Calculated properties

compound  space group  functional  result
C8H12N8O5  P-1  r²SCAN+rVV10  conduction-band effective mass 8.20 mₑ
La<sub>3</sub>Pd<sub>2</sub>Sn<sub>4</sub>  C2/m, #12  r2SCAN meta-GGA  ρ × λ (worst axis) 40.0 ×10⁻¹⁶ Ω m²